DFT results

With r2SCAN+rVV10, we obtain for the band of the Si-O stretch of OH bonded to Si (mixed with the motion of the slab's own bonds; the higher in wavenumber of 2 such; one mode per cell) at the reacting site after the step Ge-O-H* + HfCl4 → Ge-O-HfCl3* + HCl (earlier: GeCl4 binds at O-H and loses Cl as HCl, then H2O replaces the grafted group's Cl with OH, releasing HCl (three times)) on α-cristobalite SiO2(101) surface with 4.9 single silanol groups per nm² (in-plane cell area of 1.6 nm²) (remark: such values missed their lab check in r2SCAN+rVV10; the product may have lower forms) a harmonic frequency of 985 1/cm and a harmonic wavenumber after deuteration (H → D) of 965 1/cm.